Simulation summary

1. W<sub>3</sub>Ta<sub>2</sub>CN<sub>4</sub> in P3m1: PET-OMat-S (machine-learned potential) formation energy -0.57 eV/atom
2. PbTe<sub>2</sub>O<sub>5</sub> in P2<sub>1</sub>/c: MACE-MPA-0 (machine-learned potential) formation energy -1.25 eV/atom
3. ordered KI<sub>0.5</sub>Br<sub>0.5</sub> in P4/mmm: RPBE (remark: doubtful: it includes the strain energy of another functional's geometry) formation energy -1.54 eV/atom
4. SnNiSe in P2<sub>1</sub>3: DFT (PBE) formation energy -0.34 eV/atom
5. ordered Ge<sub>0.5</sub>Si<sub>0.5</sub>O<sub>2</sub> in C2: DFT (PBE) formation energy -2.18 eV/atom
6. SnCSi2O8 in C2: DFT (PBE) formation energy -1.90 eV/atom
7. CaSi<sub>6</sub>N<sub>8</sub> in Imm2: PBEsol+D3(BJ) formation energy -1.42 eV/atom
8. SnAuLi<sub>2</sub> in F-43m: LAK formation energy -0.46 eV/atom
9. In<sub>3</sub>PAs<sub>2</sub> in Imm2: DFT (PBEsol) formation energy -0.19 eV/atom
10. MnNaKF<sub>4</sub> in I4mm: r2SCAN meta-GGA (remark: doubtful: it includes the strain energy of another functional's geometry) formation energy -2.89 eV/atom
11. AuGaSe2 in P3m1: PW91 formation energy -0.24 eV/atom
12. CaF2-type Ga<sub>2</sub>Pt: optB86b-vdW formation energy -0.55 eV/atom